Simulation summary

MACE-MPA-0 (machine-learned potential) run on Sr2HfTiO6 (space group I4/m), neutral Hf vacancy, 40-atom cell, from the pure elements finished: formation energy = 15.7 eV
DFT-LDA run on Ga4Se3S (space group P3m1), neutral Se vacancy (site 1 of 3), 32-atom cell, from the pure elements (remark: doubtful: it includes the strain energy of another functional's geometry) finished: formation energy = 3.0 eV
rVV10 run on Li3AlGa2S3Se3 (space group Cm), neutral Al interstitial, 36-atom cell, from the pure elements finished: formation energy = 0.4 eV
PBE+D3(BJ) run on In3AlSb4 (space group P3m1), neutral Al interstitial, 32-atom cell, from the pure elements (remark: doubtful: it includes the strain energy of another functional's geometry) finished: formation energy = 1.3 eV
rev-vdW-DF2 run on BaPbSn2O6 (space group Amm2), neutral Sn vacancy, 30-atom cell, from the pure elements (remark: doubtful: it includes the strain energy of another functional's geometry) finished: formation energy = 6.7 eV
MACE-MPA-0 (machine-learned potential) run on Cs6AuCuO2 (space group P-6m2), neutral Cs vacancy (site 2 of 2), 30-atom cell, from the pure elements finished: formation energy = 0.9 eV
PET-OMat-S (machine-learned potential) run on HfTiSe4 (space group P-3m1), neutral Hf vacancy, 24-atom cell, from the pure elements (remark: doubtful: it includes the strain energy of another functional's geometry) finished: formation energy = 6.5 eV
PBE+D4 run on Hg6S3Se2Te (space group P3m1), neutral S vacancy (site 3 of 3), 36-atom cell, from the pure elements (remark: doubtful: it includes the strain energy of another functional's geometry) finished: formation energy = 1.6 eV
GGA-PBEsol run on In2Al2BAs5 (space group P1), neutral As-on-Al antisite (site 2 of 2), 30-atom cell, from the pure elements finished: formation energy = 2.1 eV
r2SCAN meta-GGA run on Cr2F5 (space group C2/c), neutral Cr vacancy (4-fold site), 28-atom cell, Cr-rich (remark: doubtful) finished: formation energy = 2.6 eV
rev-vdW-DF2 run on geversite (PtSb2), neutral Sb vacancy, 24-atom cell, Sb-rich (remark: doubtful: it includes the strain energy of another functional's geometry) finished: formation energy = 2.5 eV
GGA-PBEsol run on chalcopyrite AgGaS2 (space group I-42d), neutral Ga vacancy, 32-atom cell, from the pure elements finished: formation energy = 4.2 eV